[DFT (LDA)] α-niobium subcarbide (Pnma), +0.75% biaxial strain parallel to (001): mean density of states in a window of roughly ±0.4 eV centred on E_F = 0.472 states/eV per atom
[DFT (LDA)] PbHfSi₃O₉ (P6̄c2) (remark: doubtful: it includes the strain energy of another functional's geometry): formation energy per atom = -2.99 eV/atom